[r2SCAN ΔSCF on r2SCAN+rVV10 geometries] α-Al2O3 (0001) (hydroxylated, bridging OH: 15.3 nm⁻²), surface O atom (bonded to H and 2 Al, and to Al of the adsorbate; donating an H bond to O; 0.1 Å below the adsorbate-free surface's top heavy atom) beside the adsorbed product of the step O-AlMe2* + O3 → O-AlMe(OOOMe)* (earlier: AlMe3 monomer binds at O-H and loses Me as CH4), at a coverage of 0.73/nm² (remark: its lab check passed, but had no case like this; the product may have lower forms): O 1s BE (vs. E_vac of the adsorbate-free surface, one-point calibration to experiment) = 535.90 eV, ΔBE(O 1s) vs. the substrate peak = 1.66 eV, ΔBE_initial(O 1s) vs. substrate peak = 1.03 eV, final-state (screening) contribution to the O 1s binding energy shift from the substrate line = 0.63 eV
[r2SCAN ΔSCF on r2SCAN+rVV10 geometries] Si(100)-(2×1):Cl with Cl–Si–Si–Cl dimers, I atom (bonded to Si of the surface) of reacted SiH2I2 (split into ClH2ISi (with Cl from the slab, with no bond to the surface) and I (on Si)), at a coverage of 0.85/nm² (remark: not checked against measurements; other products may be lower): I 3d5/2 binding energy shift relative to I bonded to Si in gas-phase SiH2I2 = -1.64 eV, initial-state I 3d5/2 chemical shift referenced to Si-bonded I in the free SiH2I2 molecule = 0.32 eV, screening term in ΔE_B(I 3d5/2) relative to Si-bound I in SiH2I2(g) = -1.96 eV
[PBEsol + Landauer transport] B at the Σ3 (111)[1-10] symmetric tilt grain boundary (coherent twin) in fcc Ir, interstitial, 5.21 solute atoms per nm² (remark: the same calculation in r2SCAN missed its lab check on pure metals' clean boundaries; the solute hardly binds there; the solute's site lies off the boundary plane; may not be converged): change in specific resistance relative to the clean grain boundary = 0.129 fΩ m², RA product = 0.226 fΩ m², electron reflection coefficient R (mean) = 30.2 %, Landauer–Büttiker conductance per unit area = 1.337 ×10¹⁵ S/m²
[transition-state theory with Eckart tunneling on ωB97M-V//ωB97X-D3(BJ) (ωB97X-V for some structures)] the gas-phase ligand exchange MoOCl4 + Zn(C2H5)2 → MoO(C2H5)Cl3 + Zn(C2H5)Cl (remark: not checked against measurements; overstated, as the saddle lies below the reactants): log10 of the reaction efficiency k/k_coll at 100 °C in the high-pressure limit = -3.6, log10 of the reaction efficiency k/k_coll at 200 °C in the high-pressure limit = -4.1, log10 of the reaction efficiency k/k_coll at 300 °C in the high-pressure limit = -4.4, log10 of the reaction efficiency k/k_coll at 400 °C in the high-pressure limit = -4.6